{"compound": "w-BN", "space_group": "P63mc", "system": "+1.6% biaxial strain in the (11-20) plane, other dimensions held", "method": "HSE06@PBE", "theoretical energy gap [eV]": 6.6, "experiment": "unstrained BN (phase not stated): band gap 6.4 eV (300 K, indirect)"}
{"compound": "cadmium(II) telluride", "system": "(001) biaxial strain, ε_∥ = +2%, ε_⊥ = 0", "method": "GW (G0W0 from PBEsol)", "theoretical energy gap [eV]": 1.1, "experiment": "unstrained CdTe (sphalerite, F-43m): band gap 1.5 eV (at Γ)"}
{"compound": "Ti₃W₅", "space_group": "R32", "system": "lattice fixed to that of W₅Mo₃", "method": "r²SCAN", "theoretical energy gap [eV]": 0.0}
{"compound": "BAlN2", "space_group": "P-4m2", "method": "GW (G0W0 from PBE)", "theoretical energy gap [eV]": 4.5}